{"formula": "regular Hf-O bond near the interface of HfO2/nitrided SiO2 on Si(001)", "case": "1.1 Å into the amorphous SiO2 from interface 2, the first interface of SiO2 with HfO2, total charge 0, reaction: Hf-O + H2O → Hf-OH + H-O", "xc": "RPBE", "remark": "one path at one site in one model; the end is hardly a minimum; not checked against measurements", "formation energy of the final state from the neutral site and gas-phase H2O [eV]": 2.62}
{"formula": "regular Si-O bond near the interface of SiO2 on Si(001)", "case": "0.7 Å into the amorphous SiO2 from interface 1, total charge 0, reaction: among the atoms of Si-O + H2O, a step that breaks O-H and forms Si-O and O-H", "xc": "HISS", "remark": "one path at one site in one model; not checked against measurements", "formation energy of the final state from the neutral site and gas-phase H2O [eV]": 1.19}